Calculated properties

compound	case	method	remark	result
reduced-density amorphous InGaZnO$_{4}$ (ρ = 4.75 g cm⁻³)	O atom (bonded to 3 In; 3.41 Å from the defect) at an O vacancy holding one H (charge -1; as H on metal; the missing O was bonded to 2 In and 1 Ga; nearest metals Ga at 1.9 Å, In at 2.0 Å, In at 2.2 Å, Zn at 3.3 Å and Zn at 3.4 Å)	DFT-r2SCAN	such values missed their lab check; a learned potential made the glass; the structure isn't a minimum in HSE06; metals trap two of the electrons, and in HSE06 such forms are almost never as stable as charge +1	quadrupole coupling C_Q of ¹⁷O 5.21 MHz; field-gradient asymmetry η 0.42
non-crystalline In–Ga–Zn oxide with [In]:[Ga]:[Zn] = 5:1:3	O atom (bonded to 3 In; 3.19 Å from the defect) at interstitial H (charge +1; as a hydroxyl; nearest metals Zn at 2.4 Å, In at 2.6 Å, Ga at 2.6 Å, In at 2.8 Å and In at 3.1 Å)	DFT-r2SCAN	such values missed their lab check; a learned potential made the glass	quadrupole coupling C_Q of ¹⁷O 4.47 MHz; field-gradient asymmetry η 0.36
amorphous Ga-Zn oxide (Ga:Zn = 1:5)	O atom (bonded to 3 Zn; 2.98 Å from the defect) at an O vacancy (charge +2; the missing O was bonded to 4 Zn; nearest metals Zn at 2.1 Å, Zn at 2.3 Å, Zn at 2.3 Å, Zn at 2.4 Å and Zn at 2.9 Å)	DFT-r2SCAN	such values missed their lab check; a learned potential made the glass	quadrupole coupling C_Q of ¹⁷O 5.22 MHz; field-gradient asymmetry η 0.53
non-crystalline In–Ga–Zn oxide with [In]:[Ga]:[Zn] = 1:1:2	O atom (bonded to 1 In, 1 Ga and 2 Zn; 3.03 Å from the defect) at an O vacancy holding two H (charge 0; as two H on metals; the missing O was bonded to 3 In and 1 Zn; nearest metals In at 2.1 Å, Zn at 2.3 Å, In at 2.5 Å, In at 2.6 Å and Zn at 3.4 Å)	HSE06 on r²SCAN geometries	such values missed their lab check; a learned potential made the glass; includes a lasting rearrangement of the glass	quadrupole coupling C_Q of ¹⁷O -3.21 MHz
non-crystalline In–Ga–Zn oxide with [In]:[Ga]:[Zn] = 1:3:6	O atom (bonded to 1 In and 3 Zn at 1.92 to 2.13 Å), non-defective cell, melt-quench realization 4	LAK on r²SCAN geometries	such values missed their lab check; a learned potential made the glass	quadrupole coupling C_Q of ¹⁷O -3.02 MHz
amorphous In-Ga oxide (In:Ga = 2:1)	O atom (bonded to 1 In and 3 Ga; 2.69 Å from the defect) at interstitial H (charge +1; as a hydroxyl; nearest metals Ga at 2.5 Å, Ga at 2.6 Å, In at 2.7 Å, In at 2.8 Å and In at 2.9 Å)	LAK on r²SCAN geometries	such values missed their lab check; a learned potential made the glass	quadrupole coupling C_Q of ¹⁷O -2.46 MHz
amorphous ternary oxide containing indium and zinc in a mole ratio of 5 to 1	O atom (of a hydroxyl; neighbours In at 2.10 Å (which has 5 O), In at 2.23 Å (5 O), In at 2.30 Å (5 O); H at 0.974 Å; 0.97 Å from the defect) at interstitial H (charge -1; as a hydroxyl; nearest metals In at 2.4 Å, In at 2.7 Å, In at 2.7 Å, In at 2.7 Å and In at 2.8 Å)	DFT-r2SCAN	such values missed their lab check; a learned potential made the glass; it may ionize in a larger cell; metals trap two of the electrons, and in HSE06 such forms are almost never as stable as charge +1	quadrupole coupling C_Q of ¹⁷O -6.16 MHz; field-gradient asymmetry η 0.56
non-crystalline In–Ga–Zn oxide with [In]:[Ga]:[Zn] = 2:1:1	O atom (bonded to 1 In and 3 Zn; 3.08 Å from the defect) at interstitial H (charge -1; as H on metal; nearest metals Ga at 1.8 Å, In at 2.1 Å, Zn at 2.6 Å, Zn at 2.7 Å and In at 3.0 Å)	DFT-r2SCAN	such values missed their lab check; a learned potential made the glass; usually not the lowest form at this charge; the sign means little, as η is near 1	quadrupole coupling C_Q of ¹⁷O -3.35 MHz; field-gradient asymmetry η 0.93
non-crystalline In–Ga–Zn oxide with [In]:[Ga]:[Zn] = 5:1:6	O atom (bonded to 2 In, 1 Ga and 1 Zn; to 1 In, 1 Ga and 1 Zn without the defect; 2.73 Å from the defect) at an O vacancy holding one H (charge -1; as H on metal; the missing O was bonded to 1 In, 1 Ga and 2 Zn; nearest metals Zn at 2.0 Å, In at 2.1 Å, Zn at 2.3 Å, Ga at 2.4 Å and Zn at 2.9 Å)	DFT-r2SCAN	such values missed their lab check; a learned potential made the glass; it may ionize in a larger cell; metals trap two of the electrons, and in HSE06 such forms are almost never as stable as charge +1	quadrupole coupling C_Q of ¹⁷O 3.85 MHz; field-gradient asymmetry η 0.37
amorphous ternary oxide containing gallium and zinc in a mole ratio of 5 to 1	O atom (bonded to 2 Ga and 1 Zn; 2.77 Å from the defect) at an O vacancy (charge 0; the missing O was bonded to 3 Ga; nearest metals Ga at 1.5 Å, Ga at 1.9 Å, Ga at 2.5 Å, Ga at 3.1 Å and Ga at 3.5 Å)	DFT-r2SCAN	such values missed their lab check; a learned potential made the glass	quadrupole coupling C_Q of ¹⁷O -4.82 MHz; field-gradient asymmetry η 0.73
amorphous ternary oxide containing gallium and zinc in a mole ratio of 2 to 1	O atom (bonded to 3 Ga at 1.82 to 2.20 Å), non-defective cell, melt-quench realization 2	HSE06 on r²SCAN geometries	such values missed their lab check; a learned potential made the glass; the sign means little, as η is near 1	quadrupole coupling C_Q of ¹⁷O -4.85 MHz
non-crystalline In–Ga–Zn oxide with [In]:[Ga]:[Zn] = 4:2:3	O atom (bonded to 1 In and 2 Ga; 3.68 Å from the defect) at an O vacancy (charge +2; the missing O was bonded to 3 In; nearest metals In at 2.3 Å, In at 2.4 Å, In at 2.7 Å, Ga at 3.0 Å and Zn at 3.1 Å)	HSE06 on r²SCAN geometries	such values missed their lab check; a learned potential made the glass; includes a lasting rearrangement of the glass	quadrupole coupling C_Q of ¹⁷O 3.84 MHz
non-crystalline In–Ga–Zn oxide with [In]:[Ga]:[Zn] = 2:3:1	O atom (bonded to 1 In, 1 Ga and 1 Zn; 3.83 Å from the defect) at an O vacancy holding one H (charge -1; as H on metal; the missing O was bonded to 2 In, 1 Ga and 1 Zn; nearest metals In at 1.5 Å, In at 1.8 Å, In at 2.6 Å, In at 2.8 Å and Ga at 3.4 Å)	DFT-r2SCAN	such values missed their lab check; a learned potential made the glass; metals trap two of the electrons, and in HSE06 such forms are almost never as stable as charge +1	quadrupole coupling C_Q of ¹⁷O -4.75 MHz; field-gradient asymmetry η 0.89
amorphous ternary oxide containing indium and zinc in a mole ratio of 2 to 1	O atom (bonded to 2 In and 1 Zn; 2.61 Å from the defect) at interstitial H (charge +1; as a hydroxyl; nearest metals Zn at 2.7 Å, In at 2.7 Å, In at 2.9 Å, Zn at 3.0 Å and In at 3.2 Å)	LAK on r²SCAN geometries	such values missed their lab check; a learned potential made the glass	quadrupole coupling C_Q of ¹⁷O 4.80 MHz
non-crystalline In–Ga–Zn oxide with [In]:[Ga]:[Zn] = 1:2:1	O atom (bonded to 2 In and 1 Zn; 3.66 Å from the defect) at interstitial H (charge -1; as H on metal; nearest metals Zn at 1.6 Å, In at 2.2 Å, Ga at 2.2 Å, Ga at 3.3 Å and Zn at 3.6 Å)	DFT-r2SCAN	such values missed their lab check; a learned potential made the glass; usually not the lowest form at this charge; includes a lasting rearrangement of the glass	quadrupole coupling C_Q of ¹⁷O 5.56 MHz; field-gradient asymmetry η 0.39
non-crystalline In–Ga–Zn oxide with [In]:[Ga]:[Zn] = 2:2:1	O atom (bonded to 1 In, 1 Ga and 1 Zn at 1.89 to 2.12 Å) (the higher in coupling of 2 such), non-defective cell, melt-quench realization 6	HSE06 on r²SCAN geometries	such values missed their lab check; a learned potential made the glass	quadrupole coupling C_Q of ¹⁷O 6.25 MHz